NaGeTaO5 [C2/c], (100) surface by r²SCAN → surface energy σ 1.08 J m-2
Ca₂Ag₁₂Ga₅(123̄2) slab [R3̄m, No. 166] by r²SCAN → surface energy σ 0.91 J m-2